## SnHfS2Se2 in P3m1, in the unit cell of SnPtS2Se2
revTPSS results
calculated lowest direct band-gap energy E_dir: 1.289 eV